{"formula": "c-elemental silicon", "case": "C_Si–Bi_Si complex, charge 0, spin 1/2, about C3v symmetry, nucleus: Si with 4 Si at 2.35 to 2.36 Å, 8.14 Å from the atom with the most spin, mean of 3 alike", "xc": "DD-PBE0 on HSE06 geometries", "remark": "the isotropic part lacks core polarization", "isotropic hyperfine constant a(²⁹Si) [MHz]": -18.3, "anisotropic part b of the silicon-29 hyperfine interaction (where A∥ = a + 2b) [MHz]": -1.19}